Simulation summary

Compound  Method  Remark  Result
a single In adatom at a B step (with a triangular microfacet) of Ag(111)  transition-state theory on PBEsol with r2SCAN+rVV10's prefactor  the same calculation in r2SCAN+rVV10 missed its lab check on barriers; only a scale, as the barrier is under 3 kT  k_terrace per path for hopping (T = 25 °C) 1.4e+11 s⁻¹; k_terrace per path for hopping (T = 100 °C) 2e+11 s⁻¹; k_terrace per path for hopping (T = 250 °C) 3.1e+11 s⁻¹; k_terrace per path for hopping (T = 400 °C) 4e+11 s⁻¹
a single Cu adatom at an A step (with a square microfacet), with Sn in every second site of its edge, of Cu(111)  transition-state theory on PBEsol with r2SCAN+rVV10's prefactor  the same calculation in r2SCAN+rVV10 missed its lab check on barriers; the adatom is metastable, as it's lower once it enters or rearranges the surface; the added element's arrangement is assumed; the prefactor is assumed, and may be tenfold off; only a scale, as the barrier is under 3 kT  k_terrace per path for hopping (T = 25 °C) 2.2e+11 s⁻¹; k_terrace per path for hopping (T = 100 °C) 3.8e+11 s⁻¹; k_terrace per path for hopping (T = 250 °C) 7e+11 s⁻¹; k_terrace per path for hopping (T = 400 °C) 9.9e+11 s⁻¹
single Au adatom at an A step (with a square microfacet) of Zr(0001)  transition-state theory on PBEsol  the same calculation in r2SCAN+rVV10 missed its lab check on barriers  k_terrace per path for hopping (T = 25 °C) 2.6e+09 s⁻¹; k_terrace per path for hopping (T = 100 °C) 9.2e+09 s⁻¹; k_terrace per path for hopping (T = 250 °C) 3.9e+10 s⁻¹
isolated Sn adatom at a close-packed step edge of Ir(100)  transition-state theory on r2SCAN+rVV10  this method missed its lab check on barriers  k_terrace per path for hopping (T = 25 °C) 0.34 s⁻¹; k_terrace per path for hopping (T = 100 °C) 130 s⁻¹; k_terrace per path for hopping (T = 250 °C) 120000 s⁻¹; k_terrace per path for hopping (T = 400 °C) 5.2e+06 s⁻¹
a single Cr adatom at an A step (with a square microfacet) of Pt(111)  transition-state theory on PBEsol  the same calculation in r2SCAN+rVV10 missed its lab check on barriers; only a scale, as the barrier is under 3 kT  k_terrace per path for hopping (T = 400 °C) 1.8e+11 s⁻¹
isolated Cr adatom at a close-packed step edge of Ni(100)  transition-state theory on r2SCAN+rVV10 with RPBE's prefactor  this method missed its lab check on barriers  k_terrace per path for hopping (T = 25 °C) 810000 s⁻¹; k_terrace per path for hopping (T = 100 °C) 1.7e+07 s⁻¹; k_terrace per path for hopping (T = 250 °C) 5.5e+08 s⁻¹; k_terrace per path for hopping (T = 400 °C) 3.8e+09 s⁻¹
single Bi adatom at an A step (with a square microfacet) of Rh(111)  transition-state theory on RPBE with PBEsol's prefactor  the same calculation in r2SCAN+rVV10 missed its lab check on barriers; only a scale, as the barrier is under 3 kT  k_terrace per path for hopping (T = 400 °C) 7.5e+10 s⁻¹
isolated Ni adatom at a close-packed step edge of Au(100)  transition-state theory on PBEsol with r2SCAN+rVV10's prefactor  the same calculation in r2SCAN+rVV10 missed its lab check on barriers  k_terrace per path for hopping (T = 25 °C) 4.4e-07 s⁻¹; k_terrace per path for hopping (T = 100 °C) 0.0029 s⁻¹; k_terrace per path for hopping (T = 250 °C) 66 s⁻¹; k_terrace per path for hopping (T = 400 °C) 17000 s⁻¹
a single Sb adatom at an A step (with a square microfacet) of Os(0001)  transition-state theory on PBEsol with r2SCAN+rVV10's prefactor  the same calculation in r2SCAN+rVV10 missed its lab check on barriers  k_terrace per path for hopping (T = 25 °C) 3e+08 s⁻¹; k_terrace per path for hopping (T = 100 °C) 1.7e+09 s⁻¹; k_terrace per path for hopping (T = 250 °C) 1.3e+10 s⁻¹; k_terrace per path for hopping (T = 400 °C) 4e+10 s⁻¹
Al/Al(111), single adatom at an A-type step with alternating Al and Ti edge atoms  transition-state theory on r2SCAN+rVV10 with PBEsol's prefactor  this method missed its lab check on barriers; probably depends on the cell's size; the slab's magnetism may be an artefact; the added element's arrangement is assumed  k_terrace per path for hopping (T = 25 °C) 4.5e+10 s⁻¹; k_terrace per path for hopping (T = 100 °C) 1.2e+11 s⁻¹